Within hybrid DFT (HSE06), GaTlF$_{6}$ [R$\bar{3}$, No. 148] (ε$_{biax}$ = +3% in the (0001) plane) is found to have a computed smallest direct gap of 4.858 eV, an energy relative to the unstrained cell of 0.768 meV/atom and a mean in-plane stress, positive in tension of 0.710 GPa.